First-principles data

crystal, system, theory, remark, result
amorphous InGaZnO_x (In/Ga/Zn molar ratio 3/2/1), "O atom (bonded to 3 In and 1 Ga; to 2 In and 1 Ga without the defect; 2.51 Å from the defect) at an O vacancy with one H 6.8 Å away (charge +1; as H on metal; the missing O was bonded to 2 In, 1 Ga and 1 Zn; the metals nearest to the vacant site are Zn at 1.9 Å, In at 1.9 Å, Ga at 2.3 Å, In at 2.5 Å and In at 3.4 Å)", HSE06 on r2SCAN geometries, such values missed their lab check; a learned potential made the glass; includes a lasting rearrangement of the glass, electric quadrupole coupling constant C_Q of the O-17 nucleus 1.04 MHz
amorphous indium zinc oxide with an atomic In:Zn ratio of 5:1, "O atom (bonded to 3 In and 1 Zn; 3.65 Å from the defect) at an O vacancy (charge +2; the missing O was bonded to 2 In and 1 Zn; nearest metals Zn at 2.3 Å, In at 2.3 Å, In at 2.5 Å, Zn at 3.0 Å and Zn at 3.1 Å)", r²SCAN, such values missed their lab check; a learned potential made the glass, electric quadrupole coupling constant C_Q of the O-17 nucleus 1.27 MHz; EFG asymmetry parameter η 0.81
amorphous In-Zn oxide (In:Zn = 1:2), "O atom (bonded to 1 In and 3 Zn at 1.94 to 2.19 Å), defect-free, quenched sample 6", r²SCAN, such values missed their lab check; a learned potential made the glass, electric quadrupole coupling constant C_Q of the O-17 nucleus 2.65 MHz; EFG asymmetry parameter η 0.89
amorphous InGaZnO_x (In/Ga/Zn molar ratio 2/1/3), "O atom (bonded to 2 In and 1 Zn; 3.43 Å from the defect) at an O vacancy holding two H (charge 0; as two H on metals; the missing O was bonded to 1 Ga and 3 Zn; nearest metals Zn at 1.9 Å, Zn at 2.0 Å, Zn at 2.5 Å, Ga at 3.2 Å and Zn at 3.3 Å)", HSE06 on r2SCAN geometries, such values missed their lab check; a learned potential made the glass, electric quadrupole coupling constant C_Q of the O-17 nucleus -4.25 MHz